First-principles data

- SrFeSn₂Ge (I4mm, #107): optB88-vdW (remark: doubtful: it includes the strain energy of another functional's geometry) formation energy from the elements -0.29 eV/atom
- Zr2VAu (P4/mmm): DFT-PBEsol formation energy from the elements -0.24 eV/atom
- SrMoS₃ (Pm3̄m, #221): rMS-RPBEl formation energy from the elements -0.85 eV/atom
- RbAuS2O8 (P-1): DFT-r2SCAN formation energy from the elements -1.37 eV/atom
- TaW3S7Te (P3m1): vdW-DF-C09 (remark: doubtful: it includes the strain energy of another functional's geometry) formation energy from the elements -1.05 eV/atom
- Hf₅Ag₃ (P4/mmm, #123): BEEF-vdW formation energy from the elements -0.03 eV/atom
- C₄H₆O (C2/c, #15): SevenNet-0+D3(BJ) (machine-learned potential) (remark: doubtful: it relaxed to a cell whose proportions differ from the given one's by over 8%) formation energy from the elements -0.29 eV/atom
- Mg4CuGa (I422): vdW-DF-cx formation energy from the elements -0.09 eV/atom
- C₁₄H₁₄PtO₁₆ (P1̄, #2): DFT-r2SCAN (remark: doubtful: it includes the strain energy of another functional's geometry) formation energy from the elements -0.74 eV/atom
- PbHgSe₂ (P3̄m1, #164): PET-OMAD-S (machine-learned potential) formation energy from the elements -0.27 eV/atom
- PbHgSeTe (P4mm, #99): PET-OMat-S (machine-learned potential) formation energy from the elements -0.22 eV/atom
- PbSn₂CdS₄ (P2/m, #10): DFT (LDA) (remark: doubtful: it includes the strain energy of another functional's geometry) formation energy from the elements -0.52 eV/atom
- TeAs₂ (P3̄m1, #164): PET-MAD-S 1.6+D3(BJ) (machine-learned potential) formation energy from the elements 0.04 eV/atom
- MoZrSeTe₃ (P3m1, #156): SOGGA (remark: doubtful: it includes the strain energy of another functional's geometry) formation energy from the elements -0.57 eV/atom
- MnCo₂Al₄ (R3̄m, #166): DFT-PBEsol formation energy from the elements -0.44 eV/atom
- La₂Pd₂Au₃ (C2/m, #12): DFT (LDA) (remark: doubtful: it includes the strain energy of another functional's geometry) formation energy from the elements -0.74 eV/atom